Simulation summary

Br6 Cs2 Se1 in Fm-3m, No. 225, barium at the cesium position, substituted fraction x = 1/8
functional: DFT-r2SCAN
remark: doubtful
substitution energy: -1.73 eV

LaPd2In in P63/mmc, Lu substituting for La, 1 in 8
functional: DFT-PBEsol
substitution energy: 0.04 eV

Li4 O4 Si1 in P-1, No. 2, fluorine at the oxygen position (site 2 of 4), substituted fraction x = 1/16
functional: DFT-r2SCAN
remark: doubtful: it includes the strain energy of another functional's geometry
substitution energy: 3.07 eV

zincblende MgSe in F-43m, No. 216, gold at the magnesium position, substituted fraction x = 1/27
functional: DFT-r2SCAN
remark: doubtful: it includes the strain energy of another functional's geometry
substitution energy: 4.18 eV

Cd1 In2 Li4 Pd1 in R3m, No. 160, zinc at the cadmium position, substituted fraction x = 1/4
functional: DFT-PBE
substitution energy: 0.03 eV

O1 Rb1 S1 Y1 in Pmm2, No. 25, tellurium at the sulfur position, substituted fraction x = 1/8
functional: DFT-PBE
remark: doubtful: it includes the strain energy of another functional's geometry
substitution energy: 1.22 eV

S2 Se2 Sn1 Ti1 in P3m1, No. 156, bismuth at the tin position, substituted fraction x = 1/4
functional: optB88-vdW
remark: doubtful: it includes the strain energy of another functional's geometry
substitution energy: 1.05 eV

ordered KSn0.5Ge0.5Sb in P3m1, No. 156, bismuth at the tin position (site 1 of 2), substituted fraction x = 1/8
functional: DFT-r2SCAN
substitution energy: 0.68 eV

ordered Ge0.125Si0.875 in P3m1, No. 156, bismuth at the germanium position, substituted fraction x = 1/4
functional: DFT-PBEsol
substitution energy: 1.57 eV

ordered CdS0.5Se0.5 in R3m, No. 160, arsenic at the sulfur position, +0.5% (0001) biaxial strain ({111} of the parent cubic lattice), 1 out of 7 replaced
functional: DFT-PBEsol
substitution energy: 2.23 eV

Ge2 Se1 Sn1 Te2 in P3m1, No. 156, antimony at the selenium position, substituted fraction x = 1/4
functional: PW91
remark: doubtful: it includes the strain energy of another functional's geometry
substitution energy: 1.16 eV

Cd2InGa3O8 in R-3m, N substituting for O (next to 1 Cd and 3 Ga), 1 in 16
functional: SevenNet-0 (machine-learned potential)
substitution energy: 4.40 eV